Calculated properties

1. Hg4SSe2Te (No. 160), +1.5% biaxial strain in the (10-10) plane: DFT-PBEsol energy relative to the unstrained cell 2.430 meV/atom, mean in-plane stress, positive in tension 0.952 GPa
2. ZnSnPb5Se7 (No. 160), -1% uniaxial strain along [0001]: DFT-PBEsol energy relative to the unstrained cell 0.393 meV/atom, uniaxial stress, positive in tension -0.451 GPa